Simulation summary

| crystal | symmetry | method | result |
|---|---|---|---|
| MgAu3Ga | Pmmn | DFT-r2SCAN | nearest-neighbour Au–Ga distance 2.54 angstrom; nearest-neighbour Mg–Au distance 2.74 angstrom |
| CuCaSi₂ | P2₁/m, no. 11 | DFT-r2SCAN | distance between nearest silicon atoms 2.34 angstrom; nearest-neighbour Cu–Si distance 2.35 angstrom; nearest-neighbour Ca–Cu distance 3.04 angstrom |
| Ni2Ga | P-3m1 | DFT-r2SCAN | nearest-neighbour Ni–Ga distance 2.35 angstrom; distance between nearest nickel atoms 2.48 angstrom |
| Al₃CuMg₃Si₂ | P6̄2m, no. 189 | DFT-r2SCAN | nearest-neighbour Al–Si distance 2.55 angstrom; nearest-neighbour Cu–Al distance 2.56 angstrom; nearest-neighbour Mg–Cu distance 2.67 angstrom |
| KSc(SeO4)2 | C2/m | DFT-r2SCAN | nearest-neighbour Se–O distance 1.61 angstrom; nearest-neighbour Sc–O distance 2.06 angstrom; nearest-neighbour K–O distance 2.85 angstrom |
| Ca5LaAg6 | Cmmm | DFT-r2SCAN | nearest-neighbour Ca–Ag distance 3.18 angstrom; nearest-neighbour La–Ag distance 3.20 angstrom |
| ZrAu₃LiTe₄ | P4̄3m, no. 215 | r2SCAN+rVV10 | nearest-neighbour Li–Te distance 2.72 angstrom; nearest-neighbour Au–Te distance 2.76 angstrom; nearest-neighbour Zr–Te distance 2.78 angstrom |
| SnInTlBr₄ | Cmcm, no. 63 | r2SCAN+rVV10 | nearest-neighbour Sn–Br distance 2.85 angstrom; nearest-neighbour In–Br distance 2.86 angstrom; nearest-neighbour Tl–Br distance 3.08 angstrom |
| InCe₃Rb₄S₈ | R3̄m, no. 166 | r2SCAN+rVV10 | nearest-neighbour In–S distance 2.75 angstrom; nearest-neighbour Ce–S distance 2.85 angstrom; nearest-neighbour Rb–S distance 3.30 angstrom |
| Zr₆C₂ON₃ | C2/m, no. 12 | DFT-r2SCAN | nearest-neighbour Zr–N distance 2.22 angstrom; nearest-neighbour Zr–C distance 2.28 angstrom; nearest-neighbour Zr–O distance 2.38 angstrom |
| CuSr₂N | Cmcm, no. 63 | DFT-r2SCAN | nearest-neighbour Sr–N distance 2.57 angstrom; distance between nearest copper atoms 2.75 angstrom |
| C16H10Fe4O12S4 | P-1 | r2SCAN+rVV10 | nearest-neighbour H–C distance 1.09 angstrom; nearest-neighbour C–O distance 1.14 angstrom; nearest-neighbour Fe–C distance 1.76 angstrom; nearest-neighbour C–S distance 1.83 angstrom; distance between nearest sulfur atoms 2.12 angstrom |
| Y₆Te₅Se | C2/m, no. 12 | r2SCAN+rVV10 | nearest-neighbour Y–Se distance 2.76 angstrom; nearest-neighbour Y–Te distance 3.05 angstrom |
| Ba₇AsS₅ | Cmcm, no. 63 | r2SCAN+rVV10 | nearest-neighbour Ba–S distance 3.11 angstrom; nearest-neighbour Ba–As distance 3.31 angstrom |
| Au₂MnMg | P4/mmm, no. 123 | DFT-r2SCAN | nearest-neighbour Mg–Au distance 2.80 angstrom; nearest-neighbour Mn–Au distance 2.80 angstrom |
| Ag3F4 | I-42d | DFT-r2SCAN | nearest-neighbour Ag–F distance 2.15 angstrom |
| GaZrLa | P4/nmm, no. 129 | DFT-r2SCAN | nearest-neighbour Zr–Ga distance 2.89 angstrom; nearest-neighbour La–Ga distance 3.28 angstrom |
| AlInAu₃Ca | C2/c, no. 15 | DFT-r2SCAN | nearest-neighbour Au–Al distance 2.55 angstrom; nearest-neighbour Au–In distance 2.76 angstrom; nearest-neighbour Ca–Au distance 3.06 angstrom |
| Rb2Pb2Se2S | C2/m | r2SCAN+rVV10 | nearest-neighbour Pb–Se distance 2.77 angstrom; nearest-neighbour Pb–S distance 2.80 angstrom; nearest-neighbour Rb–S distance 3.27 angstrom |
| FeAgF₅ | C2/c, no. 15 | r2SCAN+U | nearest-neighbour Fe–F distance 1.90 angstrom; nearest-neighbour Ag–F distance 2.07 angstrom |
| LaCuBN | P4/nmm | DFT-r2SCAN | nearest-neighbour B–N distance 1.43 angstrom; nearest-neighbour Cu–B distance 2.27 angstrom; nearest-neighbour La–N distance 2.54 angstrom |
| Zn₃Y | Cmcm, no. 63 | DFT-r2SCAN | distance between nearest zinc atoms 2.65 angstrom; nearest-neighbour Y–Zn distance 2.97 angstrom |
| In₅Pd₂Ca | Immm, no. 71 | DFT-r2SCAN | nearest-neighbour Pd–In distance 2.65 angstrom; nearest-neighbour Ca–Pd distance 3.41 angstrom |
| Cs2Np2PuTe6 | C2/m | r2SCAN+rVV10 | nearest-neighbour Pu–Te distance 3.09 angstrom; nearest-neighbour Np–Te distance 3.13 angstrom; nearest-neighbour Cs–Te distance 3.80 angstrom |
| C₁₄H₁₀BrNO₂ | Cc, no. 9 | r2SCAN+rVV10 | nearest-neighbour H–N distance 1.02 angstrom; nearest-neighbour C–H distance 1.08 angstrom; nearest-neighbour C–O distance 1.21 angstrom; distance between nearest carbon atoms 1.38 angstrom; nearest-neighbour C–N distance 1.39 angstrom; nearest-neighbour C–Br distance 1.90 angstrom |
| Co₅Si | Cmmm, no. 65 | DFT-r2SCAN | distance between nearest cobalt atoms 2.44 angstrom; nearest-neighbour Co–Si distance 2.47 angstrom |
| Ag7S2ClF2 | Imm2 | DFT-r2SCAN | nearest-neighbour Ag–S distance 2.43 angstrom; nearest-neighbour Ag–F distance 2.46 angstrom; nearest-neighbour Ag–Cl distance 3.09 angstrom |
| Co₂TlRbBr₆ | C2/c, no. 15 | r2SCAN+U+rVV10 | nearest-neighbour Co–Br distance 2.37 angstrom; nearest-neighbour Tl–Br distance 3.17 angstrom; nearest-neighbour Rb–Br distance 3.49 angstrom |
| NaV3Cl8 | R-3m | r2SCAN+U+rVV10 | nearest-neighbour V–Cl distance 2.44 angstrom; nearest-neighbour Na–Cl distance 2.64 angstrom |
| AcRb₃Sb₂Se₆ | C2/m, no. 12 | r2SCAN+rVV10 | nearest-neighbour Sb–Se distance 2.92 angstrom; nearest-neighbour Ac–Se distance 3.09 angstrom; nearest-neighbour Rb–Se distance 3.35 angstrom |
| La₃SeS₂ | P3̄m1, no. 164 | r2SCAN+rVV10 | nearest-neighbour La–S distance 2.92 angstrom; nearest-neighbour La–Se distance 3.04 angstrom |
| AmK₆O₆ | R3̄, no. 148 | DFT-r2SCAN | nearest-neighbour Am–O distance 2.11 angstrom; nearest-neighbour K–O distance 2.62 angstrom |